Computed values

At the DD-RSH-CAM level, N substituting for Se in ordered ZnSe₀.₂₅S₀.₇₅ (No. 215) (alloy with ordered site occupancies) shows a nearest-neighbour N–Zn distance, charge state -1 of 1.96 Å and a displacement of N from the lattice site in charge state -1 of 0.01 Å.